- GaCu₂Y₂ [Cmmm]: HSEsol (remark: without LO-TO splitting) maximum zone-center phonon frequency (no LO-TO splitting) 210 1/cm